DFT results

HfTiMoCo [P4mm, #99]
functional: r2SCAN
remark: doubtful
net magnetic moment μ: 0.12 μB/atom

CoNi5 [C2/m], +2% biaxial strain in the (001) plane, other dimensions held
functional: optB88-vdW
net magnetic moment μ: 0.80 μB/atom

VMo2TaSe8 [P3m1, #156], -0.75% [11-20] uniaxial strain
functional: LDA
net magnetic moment μ: 0.07 μB/atom

Fe2MnPdNi4 [P4/mmm]
functional: HSE06
net magnetic moment μ: 1.64 μB/atom

Cd2FeHgTe4 [Pmm2, #25], uniaxially strained by +2.25% along [010], zero transverse strain
functional: r2SCAN
net magnetic moment μ: 0.00 μB/atom

V6NiBi2 [P-62m], on the lattice of Ti6NiBi2
functional: LDA
net magnetic moment μ: 0.00 μB/atom

FePtPd2 [P3m1, #156], using the FeCoPd2 cell parameters
functional: v2-sregTM
net magnetic moment μ: 0.91 μB/atom

CsGdSe2 [P63/mmc, #194], using the CsGdS2 cell parameters
functional: SOGGA
net magnetic moment μ: 1.75 μB/atom

BiRuO3 [Pm-3m, #221]
functional: rev-vdW-DF2
net magnetic moment μ: 0.18 μB/atom

NbFeAs [P-62m, #189]
functional: HISS
remark: not the ground state
net magnetic moment μ: 0.87 μB/atom

BaCoO2 [Cmme, #67], under biaxial strain of +1.5% in the (010) plane, other dimensions fixed
functional: r2SCAN
net magnetic moment μ: 0.00 μB/atom

FeWO4Cl [Pmmn], spins up-up-down-down
functional: HSE06
net magnetic moment μ: 0.00 μB/atom